According to DFT-r2SCAN, silver-site bismuth in Ti2Ag (space group I4/mmm) (1 in 9) has a N(E) within ~0.4 eV of EF of 0.831 states/eV per atom.

According to DFT-r2SCAN, K3ZnF6 (space group P-1) has a N(E) within ~0.4 eV of EF of 0.577 states/eV per atom.

According to MGGAC, niobium-site tungsten (site 5 of 7) in HfNb7C6Si2 (space group P3m1) (14.3% W) has a N(E) within ~0.4 eV of EF of 0.352 states/eV per atom.

At the DFT-r2SCAN level, rhodium-site silver (site 2 of 2) in Ir5Rh3 (space group P4/mmm) (16.7% Ag) shows a N(E) within ~0.4 eV of EF of 1.086 states/eV per atom.